orthorhombic Sr6Zn5Al (space group Cmmm), Ba_{Sr} center (8-fold site), Ba doping level: 16.7% | HSE06 | density of states within about 0.4 eV of the Fermi energy 0.609 states/eV per atom